Calculated properties

1. iridium (Ir) in Fm-3m, no. 225, ruthenium as a solute on the (111) face, surface: vicinal (332) (unreconstructed), step: B (close-packed, triangular microfacet), terrace width: 12.5 Å, coverage: 1 Ru/8.1 Å of step, configuration: step-attached adatom: RPBE on rescaled PBEsol geometries local magnetic moment on Ru 1.4 μ_B
2. Ti in P63/mmc, Ru migration by the vacancy mechanism, on Ti's site, paired with a vacancy of Ti: r2SCAN meta-GGA local magnetic moment on Ru in the transition state 0 μ_B, relaxation volume at the saddle point -13.4 Å^3, minimum Ru-Ti distance at the transition state 2.28 angstrom